Simulation summary

YCuOSe in P4/nmm, Y on Cu's site, in the growth that favours it most by r²SCAN with HSE06 band edges -> formation energy with Fermi level in mid gap 4.25 eV
HfPtAl in P-62c, (11-22) surface, ending in Pt over HfPt by r2SCAN meta-GGA -> work function 4.2 eV
(01-12) shandite Rh3Sn2S2 surface, S termination above 2 Rh and, on the other side, RhSn2 termination above S by r2SCAN meta-GGA -> mean surface energy 0.86 J/m², mean tensile surface stress averaged over directions 0.7 N/m
Cs3Tb2DyS6 in C2/m, Pm on Tb's site by r²SCAN+rVV10 with HSE06 band edges -> unpaired electrons outside 4f shells (charge +1) 1, unpaired electrons outside 4f shells (charge 0) 0.00
GaAl2Sb3 in Cc, Ga-on-Al antisite, site 4a at 0.0 0.42 1.0, in the growth that favours it most by r²SCAN+rVV10 with HSE06 band edges -> formation energy with Fermi level at valence band top (charge 0) -0.03 eV
(11-1) AgCuIn2Te2Se2 surface in C2, Ag termination above Te, from the bulk band edges by HSE06 hybrid DFT -> electron affinity 4.6 eV
monoclinic zirconium dioxide, N dopant on an O site adjacent to an Al dopant on a Zr site by HSE06 hybrid DFT (remark: the host may rearrange around Al_Zr–N_O(0)) -> net spin moment (charge 0) 0 μB
RbYO2 in R-3m, Rb-on-Y antisite by HSE06 hybrid DFT (remark: further charges may be stable) -> transition level above valence band (-1/-2) 1.23 eV, transition level below conduction band (-1/-2) 3.93 eV
(100) Ho3Al2 surface in P4_2/mnm, a half-occupied layer of Ho termination above 2 Al by r2SCAN meta-GGA -> work function 3.3 eV
Bi2Se3 in C2/m, Br on Se's site, site 4i at 0.43 0 0.14, in the growth that favours it most by r²SCAN+rVV10 with HSE06 band edges -> formation energy with Fermi level in mid gap 0.27 eV
Sr2CaBN3 in P4/mmm, neutral N vacancy, site 1a at 0 0 0, N-rich by r2SCAN meta-GGA -> unrelaxed formation energy 3.42 eV
mullite-type Bi2Ga4O9, Bi–Ga antisite pair, charge: 0 by r2SCAN meta-GGA -> energy to exchange two nearby atoms 2.19 eV